- Co(tmeda)(C2H4)Cl adsorbed on Co(0001), tmeda: tetramethylethylenediamine: rev-vdW-DF2 (remark: a bond is so stretched that an adsorbate may be little more than its pieces; some starts fell apart, so it may be short-lived) Co-Cl bond length of the adsorbed species 2.33 angstrom